Calculated properties

Compound & Space group & System & Method & Result & measured \\
\hline
rock salt zinc monoxide & - & - & DFT-PBEsol & lattice constant a 4.265 Å; density 6.966 g/cm³; mean distance to the nearest neighbour 2.133 Å; shortest distance between two atoms 2.133 Å & a = 4.28 Å (NaCl type), density = 6.91 g/cm³ (rock salt) \\
tetragonal Na4AsBr & I4/mmm & Te on the Br site (Te_Br), 1 in 4 & DFT-PBE & lattice constant a 6.853 Å; lattice constant c 7.674 Å; mean distance from the doped site to its 8 nearest neighbours 3.092 Å; change in volume per atom 2.726 % & - \\
coesite (silicon(IV) oxide) & C2/c & - & DFT-r2SCAN & lattice constant a 7.150 Å; lattice constant b 12.40 Å; lattice constant c 7.137 Å; β of the conventional cell 119.5 ° & a = 7.143, c = 12.36 Å (coesite, 296 K, monoclinic setting with gamma = 120 deg, X-ray diffraction, on the paper's own axes) \\
tetragonal AuSrSi3 & I4mm & Pd on the Au site (Pd_Au), under +0.75% of biaxial strain in the (001) plane (on the ordered crystal's own axes), 1 in 9 & DFT-PBEsol & lattice constant a 4.413 Å; lattice constant c 9.774 Å; mean distance from the doped site to its 5 nearest neighbours 2.429 Å; change in volume per atom -0.113 % & - \\
Li2CoNiO4 & Imma & Cd substituting for Co, 1 in 4 & DFT-PBEsol & lattice constant a 5.758 Å; lattice constant b 5.810 Å; lattice constant c 8.140 Å; mean distance from the doped site to its 6 nearest neighbours 2.206 Å; change in volume per atom 5.262 % & - \\
t-hafnium(IV) oxide & - & Zr on the Hf site (Zr_Hf), 1 in 8 & DFT-PBEsol & lattice constant a 3.557 Å; lattice constant c 5.136 Å; mean distance from the doped site to its 8 nearest neighbours 2.213 Å; change in volume per atom 0.391 % & - \\
thenardite (disodium sulfate) & - & - & DFT-PBE & lattice constant a 5.934 Å; lattice constant b 9.957 Å; lattice constant c 12.46 Å; density 2.562 g/cm³; mean distance to the nearest neighbour 1.745 Å; mean distance from S to its 4 nearest neighbours 1.496 Å & a = 5.86 Å (oF56, on the paper's own axes), density = 2.698 g/cm³ (given as specific gravity) \\
Fe3Co5Pt2 & P4/mmm & - & DFT-PBE & lattice constant a 2.801 Å; lattice constant c 15.68 Å & - \\
rock salt carborundum & Fm-3m & N on the C site (N_C), 1 in 27 & DFT-PBEsol & lattice constant a 4.037 Å; mean distance from the doped site to its 6 nearest neighbours 2.056 Å; change in volume per atom 0.024 % & - \\
trigonal Al6P5N & P31m & - & DFT-r2SCAN & lattice constant a 6.456 Å; lattice constant c 6.095 Å & - \\
rhombohedral ordered In1.5Ga0.5S3 & R3 & - & DFT-PBE & lattice constant a 6.552 Å; lattice constant c 17.61 Å; density 4.616 g/cm³; mean distance to the nearest neighbour 2.525 Å; mean distance from S to its 4 nearest neighbours 2.623 Å & - \\
rhombohedral cobalt monosilicide (CoSi) & R3 & As on the Si site (As_Si) (site 2 of 2), under +1.6% of biaxial strain in the (111) plane, 1 in 16 & DFT-PBEsol & lattice constant a 6.302 Å; lattice constant c 7.549 Å; mean distance from the doped site to its 13 nearest neighbours 2.565 Å; change in volume per atom 0.503 % & - \\
tetragonal ordered Cd0.5Zn0.5S & P-4m2 & In on the Cd site (In_Cd), 25% In & DFT-r2SCAN & lattice constant a 3.977 Å; lattice constant c 5.783 Å; mean distance from the doped site to its 4 nearest neighbours 2.600 Å; change in volume per atom 2.325 % & - \\
tetragonal VTiO4 & I-4m2 & - & DFT-PBE & lattice constant a 3.767 Å; lattice constant c 9.566 Å; density 3.984 g/cm³; mean distance to the nearest neighbour 1.927 Å; shortest distance between two atoms 1.919 Å & - \\
CoNi6 & C2/m & - & DFT-PBEsol & lattice constant a 10.69 Å; lattice constant b 2.444 Å; lattice constant c 5.998 Å; density 9.406 g/cm³; mean distance to the nearest neighbour 2.439 Å; β of the conventional cell 112.1 ° & - \\
hexagonal WSnTe4 & P-6m2 & Sb on the Te site (Sb_Te) (next to 3 W), 25% Sb & rev-vdW-DF2 & lattice constant a 3.477 Å; lattice constant c 15.23 Å; mean distance from the doped site to its 3 nearest neighbours 2.793 Å; change in volume per atom -5.400 % & - \\